Calculated properties

Crystal; Symmetry; Case; Method; Remark; Result
C4H5N3O5; P-1; -2.4% biaxial strain in the (001) plane; HSE06+D3(BJ); -; theoretical Eg^dir 3.851 eV
Nb2Ag; P4/nmm; -; SevenNet-l3i5 (machine-learned potential); -; volume 18.3 A^3/atom
Y2RuZnC; P4/mmm; biaxial ε∥ = +1%, (100) plane; r²SCAN; -; "density of states N(E) averaged over approximately EF ± 0.2 eV 0.271 states/eV per atom; elastic strain energy 4.010 meV per atom; ⟨σ∥⟩ (tension positive) 3.285 GPa"
Pd3AuSn6; R-3m; -; vdW-DF-C09; doubtful: it includes the strain energy of another functional's geometry; E_form -0.36 eV/atom
Cu2PbGeS2Se2; C2; cell parameters taken from Cu2CdGeS2Se2; HSE06; -; "average distance from each atom to its closest neighbor 2.326 Å; mean distance d_avg of the 4 nearest atoms from the Pb site 2.805 Å"
V3PtN; Pm-3m; -; BEEF-vdW; -; volume 12.2 A^3/atom
Pb2BO3Br; P321; -; MACE-MPA-0 (machine-learned potential); -; E_form -1.80 eV/atom
Ag2O3; Fdd2; -; GGA-PBEsol; -; directional harmonic mean hole mass ⟨1/mh*⟩⁻¹ 2.783 mₑ
ZrTeHI; R3m; -; rev-vdW-DF2; -; "elastic constant C13 9.20 GPa; elastic constant C33 38.65 GPa; elastic constant C44 8.31 GPa; Poisson's ratio from the Hill-averaged bulk and shear moduli 0.253"
LaSi4C4; P-6m2; -; N12; -; volume 17.8 A^3/atom
Ni2Ge; P4/nmm; biaxial ε∥ = +2%, (001) plane; GGA-PBEsol; -; volume 12.3 A^3/atom
NiCdF6; R-3; +1% uniaxial strain along [0001]; HSE06; -; volume 13.0 A^3/atom
Ba2HfOS3; Immm; -0.5% biaxial strain in the (001) plane; GW (G₀W₀@r2SCAN); -; theoretical Eg^dir 3.054 eV
ordered In2CS0.5Se0.5; I-4; -; r²SCAN; -; "ρ_calc 5.759 g/cm^3; average distance from each atom to its closest neighbor 2.305 Å; a 5.641 Å; lattice parameter c 10.77 Å; mean distance d_avg of the 2 nearest atoms from the In site 2.181 Å"
ordered Ta0.5Nb0.5N; Imm2; -; SCAN; -; theoretical band gap 0.57 eV
Fe5Pt4Ni; P4/mmm; -1.5% uniaxial strain along [001]; HSE06; -; theoretical band gap 0.00 eV